DFT results

crystal	symmetry	theory	computed minimum direct band gap [eV]
RbAu	Pm-3m	HSE06 hybrid DFT	1.62